Calculated properties

We ran r2SCAN on Ce₃BeCrS₇ (No. 173) and found that its Be–S nearest-neighbor distance is 2.10 Å, its Cr–S nearest-neighbor distance is 2.42 Å and its Ce–S nearest-neighbor distance is 2.77 Å.

When LiFe(CO3)(SO4) (P21) is calculated with r²SCAN+U, the C–O nearest-neighbor distance is 1.23 Å, the S–O nearest-neighbor distance is 1.46 Å, the Li–O nearest-neighbor distance is 1.87 Å and the Fe–O nearest-neighbor distance is 2.00 Å.

When Ga₂ZrBr₄Cl₂ (No. 12) is calculated with r²SCAN+rVV10, the Zr–Cl nearest-neighbor distance is 2.45 Å, the Zr–Br nearest-neighbor distance is 2.64 Å and the Ga–Br nearest-neighbor distance is 2.92 Å.

We ran r²SCAN+rVV10 on Ba₂CuTeS₅ (No. 36) and found that its Cu–S nearest-neighbor distance is 2.19 Å, its Te–S nearest-neighbor distance is 2.43 Å and its Ba–S nearest-neighbor distance is 3.04 Å.